{"formula": "near-interface C vacancy at nitrided SiO2 on the polar faces of 4H-SiC", "case": "1.3 Å into the 4H-SiC from interface 1, the Si face, (0001), of 4H-SiC against nitrided SiO2, at a site bonded to 4 Si", "xc": "HSE06", "remark": "one site in one model; this method missed its lab check", "Fermi contact coupling of 29Si at the atom carrying the most spin, charge state -1 [MHz]": -393.0}